Calculations on substitutional vanadium on the silicon site next to an interstitial fluorine atom in 4H-carborundum (P6_3mc) (4H polytype, charge -1, spin 1/2, on the hexagonal site of Si, about Cs symmetry, nucleus: V with 1 F at 1.89 Å and 4 C at 1.99 to 2.03 Å, part of the defect and with the most spin) with PBEsol on HSE06 geometries (remark: not checked against measurements; a mean over unlike nuclei or directions; the sign means little, as η is near 1) yield a quadrupole coupling eQVzz/h of ⁵¹V of -9.03 MHz.
Calculations on an interstitial vanadium atom in germanium (at the measured lattice, charge +1, spin 2, about Td symmetry, nucleus: V with 10 Ge at 2.57 to 2.87 Å, part of the defect and with the most spin) with HSE06 (remark: not checked against measurements; a mean over unlike nuclei or directions) yield a quadrupole coupling eQVzz/h of ⁵¹V of 0.00 MHz.